Simulation summary

1. β-MoTe2(001)/tetragonal Hf2Ge(101) junction: r2SCAN+rVV10 work of separation per unit area 1.23 J m-2, minimum distance across the interface d_min 2.80 angstrom, Φ(MoTe2) − Φ(Hf2Ge) 1.12 eV
2. Fm-3m PbSe(110) on P42/nmc ZrO2(100): r2SCAN+rVV10 work of separation per unit area 0.80 J m-2, minimum distance across the interface d_min 2.31 angstrom, interface dipole 0.65 eV
3. chalcopyrite CuAlTe2(103)/tetragonal AgAlSe2(103) junction, coincidence cell 3: r2SCAN+rVV10 work of separation per unit interface area 1.37 J m-2, closest atomic contact across the interface 2.41 angstrom, interface dipole -0.25 eV
4. rhombohedral FeBO3(10-14)/trigonal SrGeTeO6(11-22) junction: r2SCAN+rVV10 work of separation per unit area 0.94 J m-2, minimum distance across the interface d_min 1.87 angstrom, interface dipole 0.41 eV
5. α-MoGe2(001)/cubic AlSb(110) junction: r2SCAN+rVV10 (remark: this method failed a lab check: work of separation) work of separation per unit area 2.12 J m-2
6. Au(001)/Sc-terminated ScB2(0001): r2SCAN+rVV10 interface separation energy 4.02 J m-2, min(W_sep, 2γ_metal) 2.79 J m-2, Young's contact angle 0 °, separation between the metal and substrate slabs 2.25 angstrom
7. P63/mmc VP(10-10) on P63/mmc Ti2InN(0001): r2SCAN+rVV10 work of separation per unit area 3.90 J m-2, minimum distance across the interface d_min 2.26 angstrom, Φ(VP) − Φ(Ti2InN) 0.04 eV
8. Al3Sc(111) on Al-ended V2AlC(0001) (211 MAX structure): r2SCAN+rVV10 interface separation energy 2.47 J m-2, min(W_sep, 2γ_metal) 2.47 J m-2, Young's contact angle 50 °, separation between the metal and substrate slabs 2.41 angstrom
9. tetragonal Ti5Si4(001)/tetragonal Ba3In2O6(001) junction: r2SCAN+rVV10 (remark: this method failed a lab check: work of separation) work of separation per unit area 2.04 J m-2
10. I4/mcm CoSn2(100) on Fm-3m CoSi2(111): r2SCAN+rVV10 work of separation per unit area 1.84 J m-2, minimum distance across the interface d_min 2.38 angstrom, Φ(CoSn2) − Φ(CoSi2) -0.85 eV
11. orthorhombic NbB(001)/cubic YSb(100) junction: r2SCAN+rVV10 work of separation per unit area 2.27 J m-2, minimum distance across the interface d_min 2.62 angstrom, Φ(NbB) − Φ(YSb) -0.60 eV
12. Pm-3m AuZn(100) on P4/mmm TiAlN2(001) [rock salt (100)]: r2SCAN+rVV10 work of separation per unit area 2.01 J m-2, minimum distance across the interface d_min 2.70 angstrom, Φ(AuZn) − Φ(TiAlN2) 3.24 eV